Calculated properties

[r2SCAN with spin–orbit coupling] CaFeF6 (space group P-1): magnetic anisotropy constant = 0.58 MJ/m³, magnetic anisotropy energy = 0.40 meV per magnetic atom, magnetic anisotropy field = 3.5 T, magnetic hardness parameter = 2.02, bound on the energy product = 36 kJ/m³
[DFT (r2SCAN)] RhPt2Al4 (space group R-3m): field gradient Vzz (Pt) = -3.62 ×10²¹ V/m², field gradient's asymmetry (Pt) = 0.00
[r2SCAN+rVV10] Ba2RhGe (space group R3m): mean Bader charge (Ba) = 0.82 e, mean Bader charge (Rh) = -1.06 e, mean Bader charge (Ge) = -0.58 e
[r2SCAN with spin–orbit coupling] Co3Ni4 (space group I4/mmm): magnetic anisotropy constant = 0.34 MJ/m³, magnetic anisotropy energy = 0.023 meV per magnetic atom, magnetic anisotropy field = 0.66 T, magnetic hardness parameter = 0.50, bound on the energy product = 338 kJ/m³
[DFT (r2SCAN)] Sc4FePd3 (space group P4/mmm): Curie temperature = 694 K, mean field temperature = 973 K, Curie Weiss temperature = 973 K, magnon bandwidth = 618 meV
[DFT (r2SCAN)] Y2IrGa3 (space group Cm): field gradient Vzz (Ir) = 8.63 ×10²¹ V/m², field gradient's asymmetry (Ir) = 0.48, quadrupole coupling size (Ir) = 170 MHz, highest NQR line (Ir) = 88.4 MHz
[r2SCAN with HSE06 band edges] YWN3 (space group C2/c), W self-interstitial (W_i) (remark: further charges may be stable): classical barrier to nonradiative capture (hole capture at charge +2) = 0.27 eV
[r2SCAN with spin–orbit coupling] Fe2RhPt8 (space group C2/m): orbital moments (spins along [0.60 0 1], Fe) = 0.077 μB, orbital moments (spins along [0.60 0 1], Rh) = 0.034 μB, orbital moments (spins along b, Fe) = 0.075 μB, orbital moments (spins along b, Rh) = 0.034 μB
[optB86b-vdW] bcc Li: bulk modulus = 14 GPa [measured: bulk modulus = 11.6 GPa (300 K)]
[r2SCAN+rVV10] orthorhombic chromium monoboride (010) on top of tantalum nitride (11-20) [P-62m]: contact potential = -0.92 eV
[DFT (r2SCAN)] Ba4PdAu2 (space group C2/m), 197Au Mössbauer effect: quadrupole splitting (Au) = 0.04 mm/s, field gradient Vzz (Au) = 0.36 ×10²¹ V/m², field gradient's asymmetry (Au) = 0.88
[r2SCAN with HSE06 band edges] tetragonal zircon BiVO4 (space group I41/amd), interstitial V (remark: further charges may be stable): transition level below conduction band (+2/+1) = 0.48 eV